{"compound": "monoclinic sodium bismuth oxide (Na6Bi2O)", "space_group": "C2/m", "method": "r²SCAN+rVV10", "calculated band gap [eV]": 0.0}
{"compound": "triclinic GaAgSi3H2Br2Cl", "space_group": "P-1", "method": "DFT (r2SCAN)", "volume [Å³/atom]": 22}
{"compound": "SrY9Ga2S8", "space_group": "P2/m", "system": "(010) surface", "method": "DFT (r2SCAN)", "remark": "on the Sr2Y3GaS4 side of (010), N next to Y, H to Ga, Sr and Y", "energy of NH3's fragments side by side in r2SCAN [eV]": -1.09}
{"compound": "triclinic MoTa6PtLa8O32", "space_group": "P1", "method": "DFT (r2SCAN)", "shear modulus [GPa]": 66, "Young's modulus [GPa]": 170}
{"compound": "monoclinic CsTeO2F", "space_group": "P21/c", "method": "hybrid DFT (HSE06)", "calculated band gap [eV]": 5.1}
{"compound": "cubic intermetallic LiMgAu (210)", "space_group": "F-43m", "method": "DFT (r2SCAN)", "surface energy [J/m2]": 0.5}
{"compound": "hexagonal intermetallic TiCd3", "space_group": "P63/mmc", "method": "DFT (r2SCAN)", "remark": "the magnetic order is undecided", "net moment [μB/atom]": 0.4}
{"compound": "trigonal bismuth tantalum oxide (BiTa3O9)", "space_group": "P-3m1", "method": "DFT (r2SCAN)", "net moment [μB/atom]": 0.0}
{"compound": "orthorhombic CuTbBaSeS2 (130)", "space_group": "Cmcm", "method": "DFT (r2SCAN)", "remark": "4f levels left out", "ionization energy [eV]": 4.1}
{"compound": "Si2P2H7", "space_group": "P-1", "method": "a fit to the RPA's screening (on r²SCAN's bands)", "inverse range of the screening [Å⁻¹]": 1.14}
{"compound": "monoclinic strontium gold oxide (Sr5Au2O7)", "space_group": "C2/m", "system": "(11-2) surface", "method": "DFT (r2SCAN)", "ionization energy [eV]": 4.1}
{"compound": "orthorhombic BN (boron nitride)", "space_group": "Fmm2", "method": "G0W0 from r²SCAN", "calculated band gap by G0W0 [eV]": 5.57, "expt.": "BN (hexagonal, P63/mmc): band gap = 6.4 eV (approximate)"}
{"compound": "orthorhombic Be3ZnSe3S", "space_group": "Pmn21", "method": "r²SCAN+rVV10", "bulk modulus [GPa]": 81}
{"compound": "Fe2(SO4)3", "space_group": "R-3", "method": "r²SCAN+rVV10", "shear modulus [GPa]": 35, "Young's modulus [GPa]": 86}
{"compound": "triclinic (NH4)2Cd(NH3)2(C2O4)Cl2", "space_group": "P-1", "method": "r²SCAN+rVV10", "net moment [μB/atom]": 0.0}
{"compound": "rhombohedral lithium chromium vanadium oxide (Li2Cr3VO8)", "space_group": "R-3m", "method": "a learned potential, on a structure that the potential relaxed and DFT didn't", "volume by a learned potential, on a structure that it relaxed and DFT didn't [Å³ per atom]": 9.85, "formation energy by a learned potential, on a structure that it relaxed and DFT didn't [eV per atom]": -2.355, "energy above rivals by a learned potential, on a structure that it relaxed and DFT didn't [meV per atom]": 47}